DFT results

r2SCAN+D3(BJ)-ATM run on GaSe in P-6m2, Rh_Ga (site 1 of 2), 1 of 16 replaced (remark: doubtful) finished: substitutional energy = 2.07 eV
HSE06 hybrid DFT run on Ru₃V₂ in I4/mmm, Mn_V, 1 of 10 replaced finished: substitutional energy = 0.57 eV
TPSS run on WTaS₂Se₂ in P3m1, Sb_W, 1 of 4 replaced (remark: doubtful: it includes the strain energy of another functional's geometry) finished: substitutional energy = 3.87 eV
HSE06 hybrid DFT run on TiSe in P-6m2, I_Se, 1 of 18 replaced (remark: doubtful: it includes the strain energy of another functional's geometry) finished: substitutional energy = 2.79 eV
r2SCAN+rVV10 run on Sr2ZnTe2F2 in P-4m2, In substituting for Zn, 1 in 4 finished: substitutional energy = 1.25 eV
r2SCAN meta-GGA run on ScYLa₂O₆ in R3, Ba_La (site 2 of 2), 1 of 6 replaced finished: substitutional energy = 4.43 eV
r2SCAN meta-GGA run on SrRuO3 in I4/mcm, Hf substituting for Sr, 1 in 8 (remark: doubtful) finished: substitutional energy = -0.22 eV
GAM run on Co₂MgB₂ in I4/mmm, Li_Mg, 1 of 5 replaced finished: substitutional energy = 0.72 eV
DFT (PBEsol) run on ordered Cd₀.₆Hg₀.₄Se in Cm, Sb_Se (site 3 of 5), 1 of 15 replaced finished: substitutional energy = 1.93 eV
PET-OMat-S (machine-learned potential) run on ZnCd₂Se₃ in P31m, Te_Se (next to 3 Cd and 1 Zn), 1 of 18 replaced finished: substitutional energy = 0.56 eV
optB88-vdW run on HfTaS2Se2 in P3m1, Te substituting for S (next to 3 Hf), 1 in 8 (remark: doubtful: it includes the strain energy of another functional's geometry) finished: substitutional energy = 1.74 eV
DFT (PBEsol) run on Rh₄MgCa₂As₃ in P-4m2, Bi_As (4-fold site), 1 of 12 replaced finished: substitutional energy = 0.09 eV
BEEF-vdW run on SnCuScSe₂Te in Cmcm, Ga_Sn, 1 of 6 replaced (remark: doubtful: it includes the strain energy of another functional's geometry) finished: substitutional energy = -0.10 eV
r2SCAN+rVV10 run on SrWO4 in C2/c, Re substituting for W, 1 in 4 finished: substitutional energy = 3.19 eV
r2SCAN meta-GGA run on A15 SnNb₃ in Pm-3n, Co_Nb, 1 of 24 replaced finished: substitutional energy = 0.67 eV
r2SCAN+D3(BJ)-ATM+SOC run on In₂Hf in P4/mmm, Hg_In, 1 of 16 replaced (remark: doubtful: it includes the strain energy of another functional's geometry) finished: substitutional energy = 0.26 eV
HSE06 hybrid DFT run on GaZnCoRh in F-43m, In_Ga, 1 of 8 replaced finished: substitutional energy = 1.04 eV
DFT (PBEsol) run on HfPt₃La₂Ge₄ in C222, Si_Ge (site 1 of 3), 1 of 12 replaced finished: substitutional energy = -0.43 eV
revTPSS run on alpha-quartz SiO₂ in P3₂21, Bi_Si, 1 of 9 replaced (remark: doubtful: it includes the strain energy of another functional's geometry) finished: substitutional energy = 7.25 eV
r2SCAN meta-GGA run on Ba2CoAgN in P4/mmm, Zn substituting for Co, 1 in 6 (remark: doubtful: the cells may differ in a second way, such as a distortion that only some of them made, so their differences needn't come from the stated change) finished: substitutional energy = 0.69 eV
DFT-LDA run on antimonselite (Sb₂Se₃), Cl_Se (3-fold site), 1 of 24 replaced (remark: doubtful: it includes the strain energy of another functional's geometry) finished: substitutional energy = -0.56 eV
PET-OMat-S (machine-learned potential) run on Cu₃Pt in I4/mmm, Au_Cu (site 2 of 2), 1 of 24 replaced finished: substitutional energy = 0.33 eV
vdW-DF-C09 run on ordered YTa₀.₅Nb₀.₅O₄ in Cm, vanadium at the Ta position, 1 of 4 replaced (remark: doubtful: it includes the strain energy of another functional's geometry) finished: substitutional energy = 2.21 eV
r2SCAN meta-GGA run on CoO₂, Ru_Co in a sheet, 1 of 12 replaced finished: substitutional energy = -0.38 eV